1. Ca2CoTeO6 [P2_1/c], at 600 K: r2SCAN+U lattice thermal conductivity 2.7 W m-1 K-1, isotopically pure lattice thermal conductivity 2.7 W m-1 K-1, lattice thermal conductivity κL for 100 nm grains 2.4 W m-1 K-1, lattice thermal diffusivity αL 0.84 mm²/s, CV 3.27 MJ/(m³ K), mode-heat-capacity-weighted average anharmonic linewidth as a percentage of frequency 4.9
2. RbMnAs [P4/nmm], at 300 K: r2SCAN+rVV10 lattice thermal conductivity 4.2 W m-1 K-1, isotopically pure lattice thermal conductivity 4.3 W m-1 K-1, lattice thermal conductivity κL for 100 nm grains 3.0 W m-1 K-1, lattice thermal diffusivity αL 2.8 mm²/s, CV 1.53 MJ/(m³ K), mode-heat-capacity-weighted average anharmonic linewidth as a percentage of frequency 1.2
3. Y4GeO8 [Pnma], at 300 K: r2SCAN lattice thermal conductivity 3.6 W m-1 K-1, isotopically pure lattice thermal conductivity 3.6 W m-1 K-1, lattice thermal conductivity κL for 100 nm grains 2.9 W m-1 K-1, lattice thermal diffusivity αL 1.5 mm²/s, CV 2.39 MJ/(m³ K), mode-heat-capacity-weighted average anharmonic linewidth as a percentage of frequency 2.0
4. fergusonite-type EuTaO4, at 300 K: r2SCAN a-axis lattice thermal conductivity 6.3 W m-1 K-1, phonon thermal conductivity along b 4.5 W m-1 K-1, κph ∥ c 6.4 W m-1 K-1
5. SrCd2As2 [P-3m1], at 300 K: r2SCAN+rVV10 a-axis lattice thermal conductivity 3.5 W m-1 K-1, phonon thermal conductivity along b 3.5 W m-1 K-1, κph ∥ c 2.7 W m-1 K-1
6. Er3Cu3Sb4 [I-43d], at 600 K: r2SCAN lattice thermal conductivity 1.0 W m-1 K-1, isotopically pure lattice thermal conductivity 1.0 W m-1 K-1, lattice thermal conductivity κL for 100 nm grains 0.83 W m-1 K-1, lattice thermal diffusivity αL 0.53 mm²/s, CV 1.92 MJ/(m³ K), mode-heat-capacity-weighted average anharmonic linewidth as a percentage of frequency 3.1
7. Mn2PtSe6 [C2/m], at 600 K: r2SCAN+rVV10 lattice thermal conductivity 8.0 W m-1 K-1, isotopically pure lattice thermal conductivity 8.1 W m-1 K-1, lattice thermal conductivity κL for 100 nm grains 5.3 W m-1 K-1, lattice thermal diffusivity αL 4.3 mm²/s, CV 1.85 MJ/(m³ K), mode-heat-capacity-weighted average anharmonic linewidth as a percentage of frequency 1.3
8. Cu2MoSe4 [P-42m], at 600 K: r2SCAN+rVV10 lattice thermal conductivity 2.3 W m-1 K-1, isotopically pure lattice thermal conductivity 2.3 W m-1 K-1, lattice thermal conductivity κL for 100 nm grains 1.7 W m-1 K-1, lattice thermal diffusivity αL 1.3 mm²/s, CV 1.72 MJ/(m³ K), mode-heat-capacity-weighted average anharmonic linewidth as a percentage of frequency 3.4
9. X1-Tm2SiO5, at 600 K: r2SCAN a-axis lattice thermal conductivity 1.6 W m-1 K-1, phonon thermal conductivity along b 2.5 W m-1 K-1, κph ∥ c 2.4 W m-1 K-1
10. trigonal Cr2S3, at 300 K: r2SCAN a-axis lattice thermal conductivity 15 W m-1 K-1, phonon thermal conductivity along b 15 W m-1 K-1, κph ∥ c 10 W m-1 K-1 [experiment: Cr2S3 (phase not stated): thermal conductivity = 2.43 W/(m K)]
11. Lu3CuO6 [P-1], at 600 K: r2SCAN a-axis lattice thermal conductivity 4.2 W m-1 K-1, phonon thermal conductivity along b 3.9 W m-1 K-1, κph ∥ c 3.3 W m-1 K-1
12. Li2BaCaP2 [P-3m1], at 300 K: r2SCAN lattice thermal conductivity 1.6 W m-1 K-1, isotopically pure lattice thermal conductivity 1.6 W m-1 K-1, lattice thermal conductivity κL for 100 nm grains 1.2 W m-1 K-1, lattice thermal diffusivity αL 0.93 mm²/s, CV 1.68 MJ/(m³ K), mode-heat-capacity-weighted average anharmonic linewidth as a percentage of frequency 5.1